1. Zn2SnO4 (P4122) with 6.25% of the Zn sites occupied by Sb (1.5×10²¹ cm⁻³), periodic neutral impurity centers of point group 2, first coordination shell of 4 O, pristine r2SCAN lattice vectors, non-SOC calculation: LAK on r²SCAN geometries (remark: not checked against measurements) zone-folding-corrected Fermi velocity ratio vF(doped)/vF(undoped band) 0.87, spectral weight of the band crossing EF after unfolding 80 %, antimony admixture in the band at the Fermi energy 6.2 %, wavefunction weight of the undoped band on the replaced atom at kF 2.0 %
2. hydroxylated monoclinic HfO2(-111) with 2.3 terminal and 2.3 bridging OH/nm², reaction O-H* + WF6 → O-WF5* + HF (first ligand exchange), 1.31 nm² surface cell: r²SCAN+rVV10 (remark: a surface atom is also pulled from its site; other bonds change too) ΔZPE of reaction (separated reactants → separated products) -0.05 eV
3. rhombohedral lanthanum aluminate [#167], nitrogen-on-oxygen substitution complexed with a calcium-on-lanthanum substitution, ground-state structure at each charge state q: r²SCAN (remark: not checked against measurements) (+3/+2) thermodynamic transition level above the valence band edge 0.57 eV
4. 2H-MoS2 [P63/mmc], Cl on S's site next to Ta on Mo's site, 2H polytype, at the measured lattice, charge 0, atom: Cl with 2 Mo at 2.47 Å, 1 Ta at 2.50 Å and 5 S at 3.17 to 3.19 Å, part of the defect: HSE06 ΔSCF on r²SCAN geometries (remark: such values missed their lab check, which had only other elements) ΔEB(Cl 2p) relative to Cl_S (q = +1) -0.44 eV
5. IGZO (InGaZnO4) [#10], missing gallium atom complexed with antisite zinc on the gallium sublattice, ordered cation arrangement, net magnetization 2 μB (q = 0), 1 μB (q = -1): r²SCAN (remark: the carrier changes its orbital on the way; such barriers missed their lab check, and real ones can be far lower) Eb (Marcus), electron capture, q = 0 0.00 eV, classical activation energy for hole capture at charge -1, from the CC diagram 0.00 eV, hole capture barrier from Marcus theory (initial charge state -1) 0.02 eV
6. amorphous In-Ga-Zn oxide (In:Ga:Zn = 2:1:1), O atom (bonded to 2 Ga and 2 Zn; 3.57 Å from the defect) at an O vacancy (charge +2; the missing O was bonded to 2 Ga and 1 Zn; nearest metals Ga at 1.8 Å, Zn at 1.9 Å, Ga at 2.7 Å, Ga at 2.7 Å and Ga at 3.4 Å): r²SCAN (remark: such values missed their lab check; a learned potential made the glass; the sign means little, as η is near 1) oxygen-17 quadrupolar coupling C_Q 2.33 MHz, ηQ 0.92
7. quartz (silica) [#154], native oxygen interstitial complexed with a germanium-on-silicon substitution, ground-state structure at each charge state q: r²SCAN (remark: not checked against measurements) acceptor ionization energy (0/−1) 2.78 eV, pressure coefficient of the (0/-1) transition level relative to the valence band maximum -26 meV/GPa, d(EC − ET)/dp, 0/-1 level 119 meV/GPa
8. RuCp2 adsorbed on AlN(10-10), with one F on each top Al and one H on each top N, associative (non-dissociative) adsorption at 1.08 nm⁻²: HSE06-D3//r²SCAN+rVV10 (remark: not checked against measurements) adsorption energy (negative if bound) -0.61 eV
9. AlN:Mg,Hf (8.33 and 8.33 cat%, respectively), layered hexagonal structure with the layers fixed flat, on a wurtzite-phase (0001) template at -2% epitaxial strain, single quasirandom Al40Mg4Hf4N48 supercell: r²SCAN+rVV10 unit-cell volume per cation site 19.22 Å³, c/a axial ratio 1.479, half the trace of the in-plane stress tensor (tensile positive) -43.6 GPa
10. amorphous In-Ga-Zn oxide (In:Ga:Zn = 5:1:3), O atom (bonded to 3 In and 1 Zn at 1.99 to 2.35 Å), defect-free, quenched sample 6: r²SCAN with semicore states (remark: such values missed their lab check; a learned potential made the glass) oxygen-17 quadrupolar coupling C_Q 2.96 MHz
11. bare (111)-oriented nickel surface, Cl atom (in Cl4Mo; bonded to Mo, and to Ni of the surface; one of 2 alike) of the adsorbed product of the step MoCl5 → MoCl4* + Cl*, adsorbate coverage of 1.20 per nm²: PBEsol ΔSCF on r²SCAN+rVV10 geometries (remark: not checked against measurements; the product may have lower forms) Cl 2p3/2 binding energy shift relative to Cl bonded to H in gas-phase HCl (work function of the adsorbate-free surface added) -3.64 eV
12. amorphous oxide of In and Zn in the atomic ratio 2:1, In atom (bonded to 5 O and 1 H; to 4 O without the defect; 1.89 Å from the defect) at an O vacancy holding two H (charge 0; as two H on metals; the missing O was bonded to 2 In and 2 Zn; nearest metals Zn at 2.1 Å, In at 2.3 Å, In at 2.5 Å, In at 3.0 Å and Zn at 3.3 Å): HSE06 on r²SCAN geometries (remark: such values missed their lab check, which had only other elements; a learned potential made the glass; includes a lasting rearrangement of the glass) indium-115 quadrupolar coupling C_Q -189 MHz
13. amorphous HfAl2O5, one N2 molecule, at one cell's bottleneck, in a ring of 3 Al, 1 Hf and 4 O atoms, centred 1.99 Å from the nearest atom of the undisturbed glass, closest contact N to O 2.11 Å: PBE0-D3(BJ) on r²SCAN+rVV10 geometries (remark: not checked against measurements; a learned potential made the glass; bonds of the glass change; for the intact gas, which may also react with the glass; the gas is partly an ion, which semilocal DFT favours; a lower path may be missing) permeation energy barrier ΔE_perm (top of the easiest pathway through the glass, with the free gas as zero) 4.86 eV, diffusion activation energy ED (maximum along the most favourable pathway through the glass, measured from the most stable site) 4.03 eV
14. amorphous oxide of Ga and Zn in the atomic ratio 5:1, O atom (bonded to 2 Ga and 1 Zn; 2.92 Å from the defect) at an O vacancy holding one H (charge -1; as H on metal; the missing O was bonded to 3 Ga; nearest metals Ga at 1.9 Å, Ga at 2.0 Å, Ga at 2.5 Å, Ga at 2.9 Å and Zn at 3.0 Å): LAK on r²SCAN geometries (remark: such values missed their lab check; a learned potential made the glass; metals trap two of the electrons; includes a lasting rearrangement of the glass) oxygen-17 quadrupolar coupling C_Q 2.78 MHz
15. Ge(001)-(2×1):H, reaction GeH3SiH3(g) + H* → SiH3* + GeH4(g) (exchange with a surface group; the molecule's Si atom gives one of its own H atoms to the leaving group, and takes the surface's) at a surface Ge atom, 2.56 nm² surface cell: ωB97M-V//r²SCAN+rVV10 with a CCSD(T) cluster correction (remark: not checked against measurements; a higher saddle may lie on the way; a lower path may exist) activation energy from the adsorbed state 2.41 eV, ΔETS with reactants at infinite separation as reference 1.91 eV, ΔE‡_rev (adsorbed products) 2.47 eV, energetic span δE, max(Ej − Ei) with state j after state i, desorption included 2.41 eV
16. gaseous CuF(dmap), name: (1-dimethylamino-2-propoxo)fluorocopper: G0W0@ωB97X-D3(BJ)//ωB97X-D3(BJ) (remark: not checked against measurements) ionization energy of occupied level 31, counted from the highest, degenerate levels grouped 16.0 eV, ionization energy of occupied level 32, counted from the highest, degenerate levels grouped 16.0 eV, ionization energy of occupied level 33, counted from the highest, degenerate levels grouped 16.6 eV, ionization energy of occupied level 34, counted from the highest, degenerate levels grouped 16.7 eV, ionization energy of occupied level 35, counted from the highest, degenerate levels grouped 17.2 eV, ionization energy of occupied level 36, counted from the highest, degenerate levels grouped 17.4 eV